Computed values

compound & symmetry & functional & ε1 at 633 nm & imaginary part of the relative permittivity at 633 nm \\
\hline
Na2AgPbF6 & R3 & r2SCAN & 0.83 & 0.21 \\